Calculated properties

## AuSiY (space group #194), structure optimized with r2SCAN
r²SCAN+SOC results
mean Fermi velocity: 5.33 ×10⁵ m/s

## BaSi$_{2}$Zn$_{2}$ (space group #139), structure optimized with r2SCAN
r²SCAN+SOC results
mean Fermi velocity: 8.74 ×10⁵ m/s

## Ag$_{2}$BaSn$_{2}$ (space group #139), structure optimized with r2SCAN
HSE06 results
mean Fermi velocity: 9.96 ×10⁵ m/s

## Al$_{2}$IrLi (space group #225), structure optimized with r2SCAN
r²SCAN+SOC results
mean Fermi velocity: 8.46 ×10⁵ m/s